Calculated properties

We ran HSE06 on r2SCAN geometries on an O atom (neighbours Ga at 1.80 Å (which has 4 O), Ga at 1.85 Å (4 O), In at 2.24 Å (6 O); 1.92 Å from the defect) at an O vacancy (charge +2; the missing O was bonded to 3 Ga; nearest metals Ga at 2.2 Å, Ga at 2.5 Å, Ga at 2.6 Å, Ga at 2.8 Å and Ga at 3.1 Å) in amorphous indium gallium oxide with an atomic In:Ga ratio of 2:1 (remark: such values missed their lab check; a learned potential made the glass; the structure isn't a minimum in HSE06) and found that its nuclear quadrupole coupling constant C_Q of ¹⁷O is -6.34 MHz and its asymmetry parameter of the nuclear quadrupole interaction is 0.88.
When the band of the antisymmetric deformation of CH3 bonded to Si (6 modes per cell) at the reacting site after the step O-H* + SiMe3(NMe2) → O-SiMe3* + HNMe2 on hydroxylated m-ZrO2(001) (7.5 μ-OH per nm²) (1.1 nm² supercell) is calculated with DFT (PBEsol) (remark: such values missed their lab check in r2SCAN+rVV10; the product may have lower forms), the intensity-weighted ⟨ν̃_harm⟩ is 1390 cm-1.
We ran r2SCAN+rVV10 on HF-modified α-Al2O3(1-102) (0.8 molecules/nm² adsorbed on the bare surface) (surface unit cell of 1.22 nm²) (remark: from a provisional projection) and found that its average O-Al back-bond ICOHP before surface modification (bonds that stay intact, surface O that receives 1 added H) is -5.51 eV and its ICOHP_avg,after of retained O–Al back bonds for surface O coordinated by 1 added H is -3.87 eV.
When the reaction Ni(iPr-amd)2* → Ni(iPr-amd)* + iPr-amd* on Al/Ni-terminated NiAl(110) precovered with 12.2 Al per nm² (1.64 nm² cell, iPr-amd: N,N'-diisopropylacetamidinate) is calculated with rev-vdW-DF2 (remark: this method missed its lab check on clean surfaces' barriers; the surface itself rearranges; the saddle has no imaginary mode on a rigid slab), the E_a from the adsorbed reactant is 0.23 eV.
We ran HSE06 ΔSCF on r2SCAN+rVV10 geometries on a Si atom (in H5Si2; bonded to 2 H and Si, and to O of the surface) of reacted Si2H6 (split into H5Si2 (on O) and H (on Ga)) on bare β-Ga2O3(010) (coverage 0.73 per nm²) (remark: its lab check passed, but had no case like this; the surface is metastable, as it has a lower form; other products may be lower) and found that its E_B(Si 2p3/2) (adsorbate-free surface E_vac = 0, calibrated to one experimental line) is 107.21 eV.
We ran r2SCAN+rVV10 on Tb-doped tetragonal (P42/nmc) Hf0.5Zr0.5O2 with Tb on 6.25% of cation sites and compensating vacancies on 1.56% of O sites (cell and ions relaxed to zero stress, single Hf15Zr15Tb2O63 SQS cell) and found that its Bader charge of Tb (average) is 2.22 e, its Bader charge of Hf (average) is 2.73 e, its Bader charge of Zr (average) is 2.70 e and its Bader charge of O (average) is -1.36 e.
We ran HSE06 on r2SCAN geometries on an Sb atom inserted into amorphous AlN (mean of per-cell minimum-energy sites) (remark: not checked against measurements; a learned potential made the glass) and found that its E(3+/2+) - E_VBM is 0.73 eV, its E(2+/1+) - E_VBM is 0.90 eV and its E(1+/1-) - E_VBM is 2.67 eV.
When Ca diffusing by the vacancy mechanism in tetragonal Ti2CN in I41/amd (ordered alloy, substitutional on the Ti site, paired with a Ti vacancy) is calculated with RPBE on r2SCAN geometries (remark: the same calculation in r2SCAN missed its lab check), the diffusion activation energy at constant vacancy concentration is 4.07 eV.
We ran HSE06 hybrid DFT on Ga replacing Hf adjacent to Ti replacing Hf in ordered Hf0.5Zr0.5O2 in Pc (polar orthorhombic phase, Hf and Zr in alternate (001) planes, charge 0, spin 1/2, about C1 symmetry, nucleus: Hf with 7 O at 2.10 to 2.28 Å, 3.5 Å from the atom with the most spin) (remark: a lower, rearranged state exists) and found that its atomic spin population (Voronoi partitioning) is -0.004 electrons and its atomic d spin population ρ_d (PAW sphere) is -0.004 electrons.
When the recoil ejection of O from the surface of fluorinated monoclinic HfO2(-111), with 18.3 F per nm² (kick along the outward normal to the O atom, which has 4 O-Hf bonds to the surface and lies 2.94 Å below the highest atom, 1.31 nm² cell at 0 K) is calculated with r2SCAN meta-GGA (remark: on a coarse k-mesh that may miss the band edges), the theoretical bandgap (E_g) of the slab model before recoil momentum is imparted is 5.45 eV.
When a Mo atom (in Cl2MoO2; bonded to 2 O and 2 Cl, and to Br of the surface) of reacted MoO2Cl2 (turned into BrCl2MoO2 (with Br from the slab, on Si)) on Si(100)-(2×1), with one Br on each dimer atom (coverage 0.85 per nm²) is calculated with PBEsol ΔSCF on r2SCAN+rVV10 geometries (remark: its lab check passed, but had no case like this; its calibration, in a metal, may not carry over; other products may be lower; less sure, as electrons probably drifted into a level that the hole pulls down; functionals disagree widely; less sure for a transition metal in a compound), the E_B(Mo 3d5/2) (adsorbate-free surface E_vac = 0, calibrated to one experimental line) is 236.19 eV.
When rock-salt MgO with 2 Ga on Mg sites and 1 Mg vacancy in a 16-formula-unit supercell (energetically most favorable arrangement found, stress-free cell (I4/mmm)) is calculated with HSE06 on r2SCAN+rVV10 geometries (remark: not checked against measurements), the theoretical energy gap is 5.97 eV.
We ran ωB97M-V/C-PCM//B3LYP-D4 on aqueous-phase hydrolytic Si–Br bond scission facilitated by H3PO4 in the Si(SiH3)3–Br cluster representing a halogen-etched Si surface (3 additional explicit H₂O, etchant at 1 mol L⁻¹, associative reaction path) (remark: this method missed its lab check; the change with temperature is unreliable; another of the molecules may react from a side branch more easily; rough, as its top isn't a saddle) and found that its log10(k_Eyring/s⁻¹) per bond at 80 °C with 1 mol/L etchant is 6.0 and its log10(k_Eyring/s⁻¹) per bond at 160 °C with 1 mol/L etchant is 5.2.
We ran r2SCAN meta-GGA on an added Sn atom in HfN in Fm-3m (having taken the site of one N, which it pushed off) and found that its Bader charge on Sn is -0.72 e, its atomic magnetic moment of tin is 0 μ_B, its relaxation volume is 33.0 Å3, its minimum Sn-N distance is 2.03 angstrom and its minimum Sn-Hf distance is 2.49 angstrom.
We ran HSE06 hybrid DFT on Os replacing Mg in cubic magnesium oxide in Fm-3m (charge +2, spin 1, about D4h symmetry, nucleus: Os with 6 O at 1.98 to 2.05 Å, part of the defect and with the most spin) (remark: transition-metal guests' couplings missed their lab check; much of the isotropic part may be the PAW potential's error; the PAW potential made test molecules' isotropic parts too large; the orbital term is left out, and may be large; the isotropic part lacks core polarization; in a test radical the isotropic part was over 25% off the all-electron value) and found that its isotropic hyperfine interaction constant for the osmium-189 nucleus is -331 MHz.
When the reaction Ir(Me-amd)(CO)2* → Ir(CH3NC(CH3)NCH2)(CO)2* + H* on Ir(111) precovered with 5.0 C2H5 per nm² (1.61 nm² cell, Me-amd: N,N'-dimethylacetamidinate) is calculated with r2SCAN+rVV10//rev-vdW-DF2 (remark: the same calculation in rev-vdW-DF2 missed its lab check on clean surfaces' barriers), the E_a from the adsorbed reactant is 1.04 eV, the transition-state energy relative to the gas-phase reactant is -0.93 eV and the transition-state energy relative to that on the clean surface, both referenced to the gas phase is 2.63 eV.